Calculated properties

rhombohedral PdCoO2(01-12)/hexagonal GaN(0001)A interface
functional: r2SCAN+rVV10
minimum interfacial distance: 1.94 angstrom
interface dipole Δ: -0.45 eV